| compound | system | theory | remark | vertical ionization potential [eV] | adiabatic IP [eV] | VEA [eV] | anion VDE [eV] |
|---|---|---|---|---|---|---|---|
| gaseous SiEtCl | name: chloro(ethyl)silicon | CCSD(T)//ωB97X-D3(BJ) | not checked against measurements | 8.86 | 8.44 | 0.68 | 1.07 |